## freestanding rutile-type TiO2 (P42/mnm) nanosheet with (110) faces and a thickness of 6 cation layers, 2×1 cell, bare, doped with 2 N for O and 1 O vacancy per 38 Å² cell, dopants in the outermost cation layer
r2SCAN+rVV10 results
remark: not checked against measurements
mean change on doping in the bond vectors of cation layer 1 (counted from the face near the dopants): 0.39 Å
mean change on doping in the bond vectors of cation layer 2 (counted from the face near the dopants): 0.11 Å
mean change on doping in the bond vectors of cation layer 3 (counted from the face near the dopants): 0.06 Å
mean change on doping in the bond vectors of cation layer 4 (counted from the face near the dopants): 0.03 Å
mean change on doping in the bond vectors of cation layer 5 (counted from the face near the dopants): 0.02 Å
mean change on doping in the bond vectors of cation layer 6 (counted from the face near the dopants): 0.01 Å

## M-phase (P21/c) ZrO2 (-111) film with 6 layers of metal ions and vacuum on both sides, with 2 H2O taken up on each face, doped with 1 Sr for Zr and 1 O vacancy per 44 Å² cell, dopants in the outermost cation layer
r2SCAN+rVV10 results
remark: not checked against measurements; includes a lasting rearrangement of the host
mean change on doping in the bond vectors of cation layer 1 (counted from the face near the dopants): 0.52 Å
mean change on doping in the bond vectors of cation layer 2 (counted from the face near the dopants): 0.10 Å
mean change on doping in the bond vectors of cation layer 3 (counted from the face near the dopants): 0.04 Å
mean change on doping in the bond vectors of cation layer 4 (counted from the face near the dopants): 0.02 Å
mean change on doping in the bond vectors of cation layer 5 (counted from the face near the dopants): 0.01 Å
mean change on doping in the bond vectors of cation layer 6 (counted from the face near the dopants): 0.00 Å